| formula | space group | system | theory | result |
|---|---|---|---|---|
| rhombohedral Ge₅C₃ | R3m, #160 | - | hybrid DFT (HSE06) | average DOS within approximately ±0.2 eV of the Fermi level 0.116 states/eV per atom; shear modulus (VRH average) 30.85 GPa; E_Hill 80.97 GPa; elastic stiffness constant C11 270.2 GPa; elastic stiffness constant C12 65.83 GPa; elastic stiffness constant C13 4.70 GPa |
| tetragonal AgCuIn₂Te₄ | I4̄, #82 | external pressure of 2 GPa | DFT-PBEsol | V/N 30.1 Å^3/atom |
| monoclinic RbCu₃S₂ | C2/m, #12 | - | PET-OMat-S (machine-learned potential) | V/N 18.9 Å^3/atom |
| La2ZnO2 | I4/mmm | - | PET-OMat-S (machine-learned potential) | elastic stiffness constant C44 16.46 GPa; Poisson's ratio from the Hill-averaged bulk and shear moduli 0.285; isotropic aggregate VP 3.777 km s⁻¹; polycrystalline transverse sound velocity 2.069 km s⁻¹; Debye temperature from elastic wave velocities 244.3 K |